compound; method; silicon–oxygen bond dissociation energy (BDE) [eV]; E(products) − E(reactants) for reaction with one F atom [eV]; reaction energy with a CF radical [eV]
F₂(HO)Si–OH; CCSD(T) at the basis limit; 6.064; -1.129; -2.155
F₃Si–OSiF₃; CCSD(T) at the basis limit; 6.637; -0.545; -0.990